Relaxed structures from a DFT study of Mn on Ge's site at the Lomer edge dislocation in Ge (Fd-3m)

They can include metastable forms and reference structures, such as a clean host or a free molecule. Learned potentials proposed many of the starting structures, and made any amorphous part.

The defect in the dipole's cell (Ge559Mn, charge -2, net moment 5 μB), relaxed in r2SCAN:
560
Lattice="19.962 -20.1924 -2.0262 19.9653 20.1924 1.9898 0 0 16.0607" pbc="T T T"
Ge 30.607 -4.771 -0.137
Ge 27.769 -0.55 -0.054
Ge 33.451 -0.549 -0.062
Ge 20.05 -18.035 -0.018
Ge 22.152 -16.591 -0.021
Ge 18.178 -16.541 -0.013
Ge 20.492 -12.269 -0.018
Ge 24.502 -12.271 -0.023
Ge 16.586 -12.214 -0.014
Ge 12.657 -12.091 -0.012
Ge 10.644 -10.767 -0.01
Ge 14.66 -10.768 -0.013
Ge 18.558 -10.795 -0.016
Ge 22.5 -10.818 -0.022
Ge 26.566 -10.844 -0.025
Ge 8.647 -6.775 -0.008
Ge 12.641 -6.774 -0.011
Ge 16.518 -6.609 -0.013
Ge 20.395 -6.49 -0.019
Ge 24.438 -6.441 -0.025
Ge 28.584 -6.301 -0.013
Ge 32.633 -6.301 -0.016
Ge 10.643 -5.477 -0.01
Ge 6.783 -5.267 -0.008
Ge 14.506 -5.267 -0.012
Ge 18.353 -5.058 -0.017
Ge 22.335 -5.033 -0.023
Ge 26.41 -4.947 -0.042
Ge 34.806 -4.946 -0.05
Ge 9.399 -1.312 -0.009
Ge 11.891 -1.312 -0.01
Ge 5.639 -0.822 -0.004
Ge 15.65 -0.82 -0.015
Ge 1.61 -0.744 -0.002
Ge 19.68 -0.743 -0.017
Ge 23.719 -0.688 -0.022
Ge 37.501 -0.686 -0.038
Ge 30.609 -3.284 1.927
Ge 32.972 -1.963 1.949
Ge 19.679 -19.445 1.989
Ge 22.335 -15.157 1.987
Ge 18.361 -15.128 1.994
Ge 20.396 -13.695 1.99
Ge 24.423 -13.738 1.984
Ge 16.515 -13.586 1.994
Ge 10.644 -9.43 1.998
Ge 14.661 -9.427 1.994
Ge 18.56 -9.399 1.992
Ge 22.504 -9.364 1.985
Ge 26.57 -9.348 1.989
Ge 30.608 -9.328 1.979
Ge 8.631 -8.107 2
Ge 12.656 -8.105 1.996
Ge 16.586 -7.981 1.994
Ge 20.488 -7.92 1.989
Ge 24.503 -7.914 1.981
Ge 28.571 -7.83 1.975
Ge 10.644 -4.175 1.998
Ge 6.869 -3.905 2
Ge 14.421 -3.905 1.996
Ge 18.173 -3.639 1.99
Ge 22.157 -3.597 1.985
Ge 26.277 -3.492 1.972
Ge 34.942 -3.492 1.965
Ge 8.872 -2.6 1.998
Ge 12.417 -2.602 1.997
Ge 5.191 -2.22 2.003
Ge 16.098 -2.219 1.992
Ge 20.049 -2.154 1.99
Ge 24.074 -2.11 1.983
Ge 37.142 -2.109 1.967
Ge 28.246 -1.963 1.957
Ge 8.276 1.972 2.002
Ge 13.014 1.972 1.995
Ge 4.108 2.113 2.006
Ge 17.183 2.114 1.992
Ge 21.204 2.157 1.988
Ge 25.14 2.229 1.992
Ge 36.079 2.23 1.979
Ge 28.839 2.591 1.968
Ge 32.379 2.589 1.968
Ge 10.644 3.242 1.998
Ge 6.304 3.497 2.002
Ge 14.985 3.497 1.995
Ge 19.1 3.601 1.991
Ge 23.075 3.65 1.993
Ge 26.835 3.897 1.981
Ge 34.382 3.897 1.977
Ge 30.609 4.168 1.977
Ge 8.622 7.833 2
Ge 12.67 7.833 1.997
Ge 16.752 7.921 1.994
Ge 20.762 7.923 1.989
Ge 24.667 7.978 1.984
Ge 28.597 8.1 1.982
Ge 10.645 9.344 1.995
Ge 14.685 9.348 1.995
Ge 18.752 9.373 1.992
Ge 22.695 9.398 1.986
Ge 26.592 9.423 1.984
Ge 24.736 13.583 1.984
Ge 20.858 13.702 1.99
Ge 16.817 13.751 1.991
Ge 22.899 15.133 1.986
Ge 18.918 15.16 1.987
Ge 20.045 -18.038 3.996
Ge 22.149 -16.593 3.993
Ge 18.168 -16.55 3.997
Ge 20.493 -12.266 3.997
Ge 24.499 -12.274 3.995
Ge 16.585 -12.214 4.001
Ge 12.657 -12.092 4.003
Ge 26.564 -10.85 3.993
Ge 10.644 -10.767 4.005
Ge 14.66 -10.768 4.002
Ge 18.557 -10.795 4
Ge 22.501 -10.817 3.993
Ge 8.646 -6.775 4.007
Ge 12.642 -6.773 4.003
Ge 16.52 -6.609 4.002
Ge 20.397 -6.491 3.996
Ge 24.434 -6.448 3.99
Ge 28.564 -6.306 3.982
Ge 32.654 -6.306 3.979
Ge 10.643 -5.477 4.005
Ge 6.782 -5.267 4.008
Ge 14.507 -5.267 4.003
Ge 18.356 -5.058 3.998
Ge 22.338 -5.032 3.994
Ge 26.405 -4.95 3.985
Ge 34.811 -4.951 3.977
Ge 30.608 -4.759 3.975
Ge 9.398 -1.312 4.006
Ge 11.891 -1.312 4.005
Ge 5.635 -0.823 4.011
Ge 15.653 -0.821 4
Ge 1.602 -0.746 4.012
Ge 19.688 -0.746 3.998
Ge 23.73 -0.695 3.992
Ge 37.488 -0.693 3.977
Ge 27.833 -0.564 3.978
Ge 33.385 -0.563 3.969
Ge 7.864 0.555 4.009
Ge 13.424 0.555 4.002
Ge 3.759 0.694 4.013
Ge 17.529 0.695 3.998
Ge 21.573 0.747 3.995
Ge 25.605 0.824 3.992
Ge 35.614 0.825 3.979
Ge 29.362 1.309 3.984
Ge 31.856 1.309 3.983
Ge 10.645 4.779 4.006
Ge 6.437 4.96 4.01
Ge 14.854 4.96 4.003
Ge 18.919 5.035 3.999
Ge 22.893 5.063 3.999
Ge 26.749 5.261 3.988
Ge 34.469 5.261 3.983
Ge 30.61 5.469 3.985
Ge 8.593 6.312 4.007
Ge 12.696 6.312 4.004
Ge 16.828 6.454 4.002
Ge 20.857 6.498 3.999
Ge 24.737 6.607 3.991
Ge 28.613 6.769 3.989
Ge 32.606 6.77 3.985
Ge 14.685 10.844 4.009
Ge 18.75 10.827 3.999
Ge 22.694 10.794 3.994
Ge 26.592 10.764 3.991
Ge 24.668 12.211 3.992
Ge 16.749 12.277 3.997
Ge 20.765 12.272 3.995
Ge 12.682 12.362 3.998
Ge 19.097 16.596 3.995
Ge 23.082 16.552 3.995
Ge 21.205 18.038 3.994
Ge 19.679 -19.445 6.005
Ge 22.332 -15.161 6.002
Ge 18.36 -15.128 6.002
Ge 20.395 -13.695 6.001
Ge 24.42 -13.743 5.999
Ge 16.515 -13.586 6.009
Ge 10.644 -9.43 6.013
Ge 14.662 -9.427 6.009
Ge 18.56 -9.399 6.007
Ge 22.504 -9.365 6.002
Ge 26.573 -9.341 5.998
Ge 30.608 -9.329 5.995
Ge 8.631 -8.106 6.015
Ge 12.656 -8.105 6.011
Ge 16.586 -7.981 6.009
Ge 20.489 -7.919 6.005
Ge 24.503 -7.914 6
Ge 28.582 -7.817 5.996
Ge 10.644 -4.175 6.013
Ge 6.869 -3.905 6.015
Ge 14.421 -3.905 6.011
Ge 18.174 -3.64 6.006
Ge 22.16 -3.599 6.003
Ge 26.277 -3.495 5.998
Ge 34.941 -3.495 5.991
Ge 30.61 -3.247 5.995
Ge 8.871 -2.6 6.013
Ge 12.417 -2.602 6.013
Ge 5.19 -2.221 6.018
Ge 16.099 -2.219 6.008
Ge 20.052 -2.154 6.006
Ge 24.076 -2.11 6.003
Ge 37.141 -2.109 5.987
Ge 28.244 -1.964 5.999
Ge 32.973 -1.964 5.991
Ge 8.274 1.971 6.016
Ge 13.015 1.971 6.01
Ge 4.104 2.112 6.02
Ge 17.186 2.113 6.006
Ge 21.208 2.154 6.003
Ge 25.157 2.217 6.001
Ge 36.062 2.218 5.989
Ge 28.838 2.594 5.995
Ge 32.381 2.593 5.994
Ge 10.644 3.24 6.013
Ge 6.302 3.496 6.016
Ge 14.986 3.496 6.01
Ge 19.103 3.6 6.006
Ge 23.084 3.642 6.003
Ge 26.836 3.901 5.997
Ge 34.381 3.902 5.993
Ge 30.609 4.17 5.995
Ge 8.621 7.83 6.016
Ge 12.67 7.83 6.013
Ge 16.754 7.918 6.012
Ge 20.761 7.926 6.004
Ge 24.668 7.978 6
Ge 28.598 8.1 5.997
Ge 10.645 9.341 6.011
Ge 14.688 9.342 6.013
Ge 18.751 9.374 6.006
Ge 22.695 9.398 6.001
Ge 26.593 9.423 5.999
Ge 24.735 13.583 5.999
Ge 16.821 13.743 6.007
Ge 20.856 13.701 6.004
Ge 22.897 15.133 6.002
Ge 18.915 15.16 6.003
Ge 20.049 -18.036 8.013
Ge 22.151 -16.593 8.009
Ge 18.177 -16.541 8.007
Ge 20.491 -12.27 8.011
Ge 24.499 -12.275 8.004
Ge 16.585 -12.214 8.016
Ge 12.657 -12.091 8.019
Ge 26.564 -10.851 8.002
Ge 10.644 -10.768 8.02
Ge 14.66 -10.768 8.017
Ge 18.558 -10.795 8.014
Ge 22.499 -10.819 8.009
Ge 8.646 -6.775 8.023
Ge 12.642 -6.774 8.019
Ge 16.52 -6.609 8.017
Ge 20.397 -6.491 8.012
Ge 24.434 -6.448 8.009
Ge 28.564 -6.306 8.01
Ge 32.653 -6.306 8.007
Ge 10.643 -5.477 8.021
Ge 6.782 -5.267 8.023
Ge 14.507 -5.267 8.018
Ge 18.356 -5.058 8.014
Ge 22.338 -5.032 8.013
Ge 26.405 -4.95 8.013
Ge 34.811 -4.951 8.005
Ge 30.608 -4.759 8.015
Ge 9.398 -1.312 8.021
Ge 11.891 -1.312 8.02
Ge 5.635 -0.823 8.026
Ge 15.653 -0.821 8.015
Ge 1.602 -0.746 8.028
Ge 19.688 -0.746 8.014
Ge 23.73 -0.695 8.013
Ge 37.489 -0.693 7.997
Ge 27.834 -0.564 8.02
Ge 33.385 -0.563 8.011
Ge 7.864 0.555 8.024
Ge 13.424 0.555 8.017
Ge 3.759 0.694 8.028
Ge 17.529 0.695 8.014
Ge 21.573 0.748 8.011
Ge 25.605 0.824 8.011
Ge 35.613 0.825 7.998
Ge 29.362 1.309 8.007
Ge 31.856 1.309 8.006
Ge 10.645 4.777 8.021
Ge 6.436 4.958 8.024
Ge 14.854 4.958 8.017
Ge 18.921 5.032 8.013
Ge 22.894 5.063 8.007
Ge 26.749 5.26 8.007
Ge 34.469 5.261 8.002
Ge 30.61 5.469 8.004
Ge 8.593 6.309 8.022
Ge 12.696 6.309 8.019
Ge 16.831 6.449 8.016
Ge 20.857 6.497 8.01
Ge 24.738 6.606 8.007
Ge 28.613 6.768 8.005
Ge 32.605 6.77 8.001
Ge 18.75 10.826 8.015
Ge 22.693 10.794 8.008
Ge 26.592 10.764 8.006
Ge 14.681 10.851 8.018
Ge 24.667 12.211 8.007
Ge 16.75 12.278 8.016
Ge 20.763 12.273 8.011
Ge 12.671 12.375 8.019
Ge 19.095 16.594 8.013
Ge 23.08 16.552 8.01
Ge 21.202 18.037 8.01
Ge 19.687 -19.445 10.02
Ge 22.335 -15.158 10.017
Ge 18.359 -15.13 10.021
Ge 20.395 -13.697 10.018
Ge 24.423 -13.738 10.014
Ge 16.515 -13.586 10.024
Ge 10.644 -9.431 10.028
Ge 14.661 -9.427 10.024
Ge 18.56 -9.4 10.022
Ge 22.503 -9.365 10.016
Ge 26.569 -9.349 10.007
Ge 30.608 -9.329 10.01
Ge 8.631 -8.107 10.03
Ge 12.656 -8.106 10.026
Ge 16.586 -7.982 10.024
Ge 20.488 -7.92 10.02
Ge 24.503 -7.915 10.019
Ge 28.57 -7.83 10.017
Ge 10.644 -4.175 10.028
Ge 6.869 -3.905 10.03
Ge 14.421 -3.905 10.026
Ge 18.172 -3.64 10.021
Ge 22.157 -3.597 10.02
Ge 26.277 -3.492 10.025
Ge 34.942 -3.491 10.017
Ge 8.872 -2.6 10.028
Ge 12.417 -2.602 10.028
Ge 5.191 -2.22 10.034
Ge 16.098 -2.219 10.023
Ge 20.049 -2.154 10.022
Ge 24.074 -2.11 10.023
Ge 37.143 -2.11 10.006
Ge 28.245 -1.963 10.041
Ge 32.972 -1.962 10.033
Ge 8.275 1.971 10.031
Ge 13.014 1.971 10.025
Ge 4.107 2.113 10.035
Ge 17.183 2.114 10.021
Ge 21.204 2.156 10.019
Ge 25.14 2.228 10.011
Ge 36.079 2.23 9.998
Ge 28.839 2.59 10.022
Ge 32.379 2.589 10.021
Ge 10.644 3.24 10.029
Ge 6.303 3.496 10.032
Ge 14.985 3.496 10.025
Ge 19.101 3.6 10.021
Ge 23.075 3.65 10.013
Ge 26.835 3.897 10.013
Ge 34.382 3.898 10.009
Ge 30.609 4.167 10.013
Ge 8.621 7.83 10.029
Ge 12.67 7.83 10.026
Ge 16.754 7.917 10.021
Ge 20.762 7.923 10.018
Ge 24.667 7.978 10.015
Ge 28.597 8.1 10.012
Ge 10.645 9.341 10.03
Ge 14.688 9.341 10.023
Ge 18.753 9.372 10.022
Ge 22.695 9.398 10.016
Ge 26.593 9.423 10.013
Ge 24.735 13.583 10.014
Ge 16.821 13.744 10.026
Ge 20.856 13.701 10.02
Ge 22.897 15.133 10.018
Ge 18.915 15.16 10.022
Ge 30.61 -3.284 10.063
Ge 20.05 -18.035 12.027
Ge 22.152 -16.592 12.024
Ge 18.173 -16.546 12.028
Ge 20.492 -12.269 12.027
Ge 24.502 -12.271 12.022
Ge 16.586 -12.214 12.031
Ge 12.658 -12.092 12.034
Ge 10.644 -10.768 12.036
Ge 14.66 -10.768 12.032
Ge 18.558 -10.795 12.03
Ge 22.5 -10.818 12.024
Ge 26.566 -10.845 12.021
Ge 8.647 -6.775 12.037
Ge 12.641 -6.774 12.034
Ge 16.518 -6.61 12.031
Ge 20.395 -6.49 12.026
Ge 24.438 -6.442 12.024
Ge 28.583 -6.301 12.005
Ge 32.633 -6.301 12.002
Ge 10.643 -5.477 12.036
Ge 6.783 -5.267 12.038
Ge 14.506 -5.267 12.034
Ge 18.353 -5.058 12.029
Ge 22.335 -5.033 12.029
Ge 26.41 -4.947 12.039
Ge 34.806 -4.947 12.031
Ge 9.398 -1.312 12.036
Ge 11.89 -1.312 12.035
Ge 5.638 -0.822 12.041
Ge 15.65 -0.821 12.03
Ge 1.61 -0.744 12.043
Ge 19.68 -0.744 12.028
Ge 23.719 -0.688 12.028
Ge 37.501 -0.687 12.012
Ge 33.452 -0.548 12.042
Ge 7.866 0.555 12.039
Ge 13.422 0.556 12.033
Ge 3.764 0.694 12.043
Ge 17.525 0.696 12.029
Ge 21.566 0.748 12.026
Ge 25.585 0.841 12.011
Ge 35.635 0.844 11.998
Ge 29.357 1.283 12.023
Ge 31.863 1.284 12.022
Ge 10.645 4.778 12.036
Ge 6.437 4.96 12.039
Ge 14.853 4.96 12.032
Ge 18.918 5.035 12.028
Ge 22.894 5.061 12.025
Ge 26.748 5.259 12.021
Ge 34.47 5.26 12.017
Ge 30.61 5.471 12.019
Ge 8.593 6.312 12.038
Ge 12.696 6.312 12.035
Ge 16.828 6.454 12.031
Ge 20.858 6.496 12.027
Ge 24.737 6.606 12.022
Ge 28.612 6.768 12.02
Ge 32.607 6.77 12.016
Ge 14.685 10.844 12.027
Ge 18.75 10.826 12.03
Ge 22.694 10.793 12.023
Ge 26.592 10.763 12.021
Ge 24.668 12.211 12.022
Ge 16.75 12.277 12.035
Ge 20.764 12.272 12.027
Ge 12.682 12.362 12.04
Ge 19.098 16.596 12.031
Ge 23.082 16.552 12.026
Ge 21.204 18.038 12.026
Ge 30.607 -4.772 12.126
Ge 27.77 -0.551 12.052
Ge 19.687 -19.444 14.035
Ge 22.336 -15.157 14.033
Ge 18.36 -15.13 14.036
Ge 20.395 -13.696 14.034
Ge 24.424 -13.737 14.03
Ge 16.515 -13.586 14.039
Ge 10.644 -9.431 14.043
Ge 14.662 -9.427 14.04
Ge 18.56 -9.399 14.037
Ge 22.504 -9.364 14.032
Ge 26.577 -9.338 14.028
Ge 30.608 -9.32 14.025
Ge 8.631 -8.107 14.045
Ge 12.656 -8.105 14.041
Ge 16.586 -7.981 14.039
Ge 20.488 -7.919 14.035
Ge 24.504 -7.914 14.03
Ge 28.577 -7.811 14.026
Ge 10.644 -4.175 14.044
Ge 6.872 -3.905 14.045
Ge 14.418 -3.905 14.041
Ge 18.163 -3.639 14.036
Ge 22.134 -3.594 14.033
Ge 26.244 -3.448 14.029
Ge 34.974 -3.447 14.022
Mn 30.612 -3.058 14.024
Ge 8.873 -2.6 14.044
Ge 12.415 -2.602 14.043
Ge 5.197 -2.22 14.049
Ge 16.092 -2.219 14.038
Ge 20.034 -2.154 14.036
Ge 24.045 -2.116 14.033
Ge 37.172 -2.115 14.017
Ge 28.214 -1.961 14.03
Ge 33.006 -1.957 14.02
Ge 8.276 1.973 14.047
Ge 13.014 1.973 14.04
Ge 17.183 2.115 14.036
Ge 21.204 2.157 14.034
Ge 25.145 2.223 14.031
Ge 36.074 2.225 14.019
Ge 28.843 2.59 14.025
Ge 32.376 2.589 14.025
Ge 10.644 3.242 14.044
Ge 6.304 3.497 14.047
Ge 14.985 3.497 14.041
Ge 19.1 3.601 14.037
Ge 23.08 3.645 14.033
Ge 26.837 3.895 14.027
Ge 34.38 3.895 14.023
Ge 30.61 4.169 14.025
Ge 8.622 7.833 14.045
Ge 12.67 7.833 14.042
Ge 16.751 7.921 14.039
Ge 20.762 7.923 14.034
Ge 24.667 7.978 14.03
Ge 28.597 8.1 14.027
Ge 10.645 9.344 14.047
Ge 14.685 9.348 14.041
Ge 18.752 9.373 14.038
Ge 22.695 9.398 14.031
Ge 26.592 9.423 14.029
Ge 24.736 13.583 14.029
Ge 20.858 13.702 14.034
Ge 16.817 13.75 14.041
Ge 22.899 15.133 14.033
Ge 18.918 15.16 14.038
Ge 4.108 2.114 14.051
Ge 13.422 0.556 16.048
Ge 17.525 0.696 16.044
Ge 21.565 0.748 16.041
Ge 35.635 0.843 16.04
Ge 29.356 1.284 16.028
Ge 31.862 1.284 16.028
Ge 14.853 4.96 16.048
Ge 18.918 5.036 16.044
Ge 22.894 5.061 16.04
Ge 26.748 5.26 16.034
Ge 34.47 5.26 16.029
Ge 30.61 5.471 16.032
Ge 12.696 6.313 16.05
Ge 16.828 6.454 16.047
Ge 20.858 6.496 16.043
Ge 24.737 6.606 16.037
Ge 28.612 6.768 16.035
Ge 32.607 6.77 16.031
Ge 18.749 10.827 16.045
Ge 22.693 10.794 16.039
Ge 26.592 10.764 16.037
Ge 14.678 10.854 16.049
Ge 24.668 12.211 16.037
Ge 16.749 12.278 16.046
Ge 20.764 12.273 16.041
Ge 12.675 12.381 16.05
Ge 19.121 16.599 16.044
Ge 23.091 16.552 16.041
Ge 21.219 18.038 16.041
Ge 7.866 0.556 16.055
Ge 3.764 0.695 16.058
Ge 25.585 0.841 16.052
Ge 10.645 4.78 16.051
Ge 6.437 4.96 16.055
Ge 8.593 6.313 16.053
